{"formula": "ZnPd₂Ag", "sg": "P4/mmm", "case": "initially P4/mmm", "xc": "optB88-vdW", "remark": "doubtful", "Fermi-surface average of v_F [10⁵ m/s]": 9.225}
{"formula": "GaHf₂C", "sg": "R3m", "case": "at p = 6 GPa", "xc": "WC", "Fermi-surface average of v_F [10⁵ m/s]": 5.774}
{"formula": "Cu₃Pt", "sg": "Pm3̄m", "case": "(110) biaxial strain, ε = -1%", "xc": "vdW-DF", "remark": "doubtful", "Fermi-surface average of v_F [10⁵ m/s]": 5.933}
{"formula": "BiIn", "sg": "P6̄m2", "case": "[0001] axis strained uniaxially by -1%", "xc": "r²SCAN", "Fermi-surface average of v_F [10⁵ m/s]": 10.01}
{"formula": "L10 RhTi", "case": "[001] axis strained uniaxially by +1.5%", "xc": "GGA-PBEsol", "Fermi-surface average of v_F [10⁵ m/s]": 3.560, "E_strain [meV/atom]": 1.498, "longitudinal stress in uniaxial tension (+) or compression (−) [GPa]": 2.439}
{"formula": "Hf2NiRh", "sg": "P4/mmm", "xc": "r2SCAN-L", "remark": "doubtful", "Fermi-surface average of v_F [10⁵ m/s]": 4.174}
{"formula": "LuPo", "sg": "P6₃/mmc", "xc": "GGA-PBEsol", "remark": "doubtful", "Fermi-surface average of v_F [10⁵ m/s]": 4.175}
{"formula": "B11 AgTi", "sg": "P4/nmm", "case": "[110] axis strained uniaxially by +1.6%", "xc": "HSE", "remark": "doubtful", "Fermi-surface average of v_F [10⁵ m/s]": 5.327}